Hf4 O1, (010) thin film, about 14 Å thick, with Ti for the outermost Hf by HSE06 → total magnetic moment per atom 0.31 μB per atom
Mo2 Se5 Te1 V1 in Cm, atomically thin sheet, 2 layers by HSE12s → total magnetic moment per atom 0.11 μB per atom
LiRaFeF6 in P312, (11-20) surface, 5.3 Å film by EV93 → total magnetic moment per atom 0.56 μB per atom
Co1 Cu4 Pt2 in Immm, (100) surface, 5.3 Å film by PBEsol → total magnetic moment per atom 0.31 μB per atom